Calculated properties

OFR2 run on RhAuCu4 (F-43m), neutral Cu-site vacancy (V_Cu), 24-atom cell, from the pure elements (remark: doubtful: it includes the strain energy of another functional's geometry) finished: formation enthalpy = 0.58 eV
r²SCAN run on SrZn3Sb3 (R-3), Sb-site Ga (Ga_Sb), 1 in 12 finished: unit cell dimension c = 23.75 Å, average of the 4 shortest interatomic distances from the doping site = 2.612 Å, relative change in mean atomic volume = -0.409 %
rev-vdW-DF2 run on L11 PdAg (R-3m), Pd-site Cu (Cu_Pd), 1 in 16 finished: electronic density of states near the Fermi level (within about 0.4 eV) = 0.474 states/eV per atom
GGA-PBEsol run on Co2AlSi2 (P-3m1), Si-site Mg (Mg_Si), 8.33% Mg finished: electronic density of states near the Fermi level (within about 0.4 eV) = 0.444 states/eV per atom